{"compound": "rhombohedral La5P4Sb", "space_group": "R-3m", "method": "revTPSS", "density of electronic states g(E) within roughly 0.2 eV on either side of the Fermi level [states/eV per atom]": 0.179}
{"compound": "monoclinic Ag4Au5Zn", "space_group": "P2/m", "system": "[100] axis strained uniaxially by +0.5%", "method": "MGGAC", "density of electronic states g(E) within roughly 0.2 eV on either side of the Fermi level [states/eV per atom]": 0.264}
{"compound": "hexagonal Ca3Mg3In2Ga", "space_group": "P-62m", "method": "LDA", "remark": "doubtful", "density of electronic states g(E) within roughly 0.2 eV on either side of the Fermi level [states/eV per atom]": 0.526}
{"compound": "rhombohedral Ti2Co3Zn", "space_group": "R-3m", "method": "r²SCAN", "density of electronic states g(E) within roughly 0.2 eV on either side of the Fermi level [states/eV per atom]": 1.247, "VRH shear modulus G [GPa]": 91.36, "E_VRH [GPa]": 238.0, "C11 [GPa]": 340.5, "C12 [GPa]": 118.8, "C13 [GPa]": 139.0}
{"compound": "hexagonal Ni3Ge", "space_group": "P63/mmc", "method": "r2SCAN+rVV10", "density of electronic states g(E) within roughly 0.2 eV on either side of the Fermi level [states/eV per atom]": 0.642}
{"compound": "trigonal RuCu2", "space_group": "P-3m1", "method": "LDA", "density of electronic states g(E) within roughly 0.2 eV on either side of the Fermi level [states/eV per atom]": 0.854, "mean Fermi speed [10⁵ m/s]": 4.304}
{"compound": "Si4CSn3", "space_group": "R3m", "system": "at 2 GPa", "method": "PBEsol", "density of electronic states g(E) within roughly 0.2 eV on either side of the Fermi level [states/eV per atom]": 0.232}
{"compound": "tetragonal AgZn2GaO4", "space_group": "I-42m", "system": "pressurized to 8 GPa", "method": "PBEsol", "density of electronic states g(E) within roughly 0.2 eV on either side of the Fermi level [states/eV per atom]": 0.176}
{"compound": "tetragonal Sc2GeO2", "space_group": "I4/mmm", "method": "BEEF-vdW", "density of electronic states g(E) within roughly 0.2 eV on either side of the Fermi level [states/eV per atom]": 0.290}
{"compound": "monoclinic AlBPSb", "space_group": "Pm", "method": "r²SCAN", "remark": "doubtful: the k-mesh, or the interpolation on it, may be too coarse", "density of electronic states g(E) within roughly 0.2 eV on either side of the Fermi level [states/eV per atom]": 0.089}
{"compound": "tetragonal Sc5PdGe4", "space_group": "P4/mmm", "method": "HSE12+SOC", "density of electronic states g(E) within roughly 0.2 eV on either side of the Fermi level [states/eV per atom]": 0.490}
{"compound": "MoNb2Se3Te3", "space_group": "P3m1", "method": "SG4", "density of electronic states g(E) within roughly 0.2 eV on either side of the Fermi level [states/eV per atom]": 0.615}